Calculated properties

Compound; Case; Method; Remark; Energy of the conduction valley at 0.33 of the way from Γ to Z relative to the band edge in the undoped host [eV]; Change on doping in the energy of the conduction valley at 0.33 of the way from Γ to Z relative to the band edge [eV]
crystalline Si3Ge (P-4m2) with 7.5×10²⁰ cm⁻³ of Ti impurities at 6.25% Ge-site occupancy; ordered alloy, periodic array of neutral dopants, at the undoped r2SCAN lattice, no spin-orbit coupling; HSE06 on r²SCAN geometries; not checked against measurements; 0.179; -0.035